Computed values

## WB$_{4}$ (tungsten tetraboride) in Immm, #71
PBEsol results
longest B bond length in the first coordination shell: 1.934 Å

## Mn2AlB2 MAB phase in Cmmm, -0.8% uniaxial strain along [100]
PBE results
longest B bond length in the first coordination shell: 1.740 Å
avg. transverse strain ε$_{T}$: 0.301 %

## Al$_{2}$GaB$_{3}$N$_{6}$ in Amm2, #38, under 2 GPa
PBE+D3(BJ) results
longest B bond length in the first coordination shell: 1.670 Å
ΔV/V: -5.343 %

## AlB$_{2}$P$_{3}$ in Cmcm, #63, under 3 GPa
rev-vdW-DF2 results
longest B bond length in the first coordination shell: 1.903 Å
ΔV/V: -8.981 %

## MoCoB in Pnma, +0.5% biaxial strain in the (010) plane
PBE results
longest B bond length in the first coordination shell: 2.434 Å
ε$_{zz}$ (z normal to the (010) plane): -0.475 %

## beta-tungsten monoboride in Cmcm, #63, +1.5% uniaxial deformation along [001]
r2SCAN results
longest B bond length in the first coordination shell: 1.887 Å
avg. transverse strain ε$_{T}$: -0.428 %

## NaBS$_{2}$ (sodium metathioborate) in P2$_{1}$/c, #14, ε$_{biax}$ = +0.75% in the (001) plane
PBEsol results
longest B bond length in the first coordination shell: 1.856 Å
ε$_{zz}$ (z normal to the (001) plane): -0.838 %

## AlB$_{3}$N$_{4}$ in Pmm2, #25, under 2 GPa
PBE+D3(BJ) results
longest B bond length in the first coordination shell: 1.576 Å
ΔV/V: -5.452 %

## InGa$_{2}$BAs$_{4}$ in Pm, #6, ε$_{biax}$ = +3.6% in the (001) plane
r2SCAN results
longest B bond length in the first coordination shell: 2.355 Å
ε$_{zz}$ (z normal to the (001) plane): -1.850 %

## Os$_{2}$ThB$_{2}$ in Fddd, #70
r2SCAN results
longest B bond length in the first coordination shell: 2.168 Å

## CoFe$_{2}$MnB$_{2}$ in Cm, #8, ε$_{biax}$ = +0.8% in the (001) plane
PBE results
longest B bond length in the first coordination shell: 2.166 Å
ε$_{zz}$ (z normal to the (001) plane): -0.529 %

## Os$_{2}$B$_{3}$C in Pmn2$_{1}$, #31, under 4 GPa
PBE results
longest B bond length in the first coordination shell: 1.888 Å
ΔV/V: -1.240 %

## Ba$_{3}$B$_{2}$As$_{4}$ in P2$_{1}$2$_{1}$2$_{1}$, #19, under 4 GPa
PBEsol results
longest B bond length in the first coordination shell: 1.874 Å
ΔV/V: -11.23 %

## orthorhombic chromium monoboride, +1% uniaxial deformation along [010]
r2SCAN results
longest B bond length in the first coordination shell: 1.771 Å
avg. transverse strain ε$_{T}$: -0.220 %

## B27 iron monoboride, ε$_{biax}$ = +2.4% in the (001) plane
PBE results
longest B bond length in the first coordination shell: 1.812 Å
ε$_{zz}$ (z normal to the (001) plane): -1.687 %

## MoB$_{4}$ (molybdenum tetraboride) in Immm, #71, ε$_{biax}$ = -1% in the (001) plane
PBEsol results
longest B bond length in the first coordination shell: 1.927 Å
ε$_{zz}$ (z normal to the (001) plane): 0.198 %